Computed values

Task: estimate the r²SCAN result for a nanosheet of WMoS3Se (+1% uniaxial strain in its plane, at right angles to a shortest lattice vector).
Answer: me* 0.38 m_e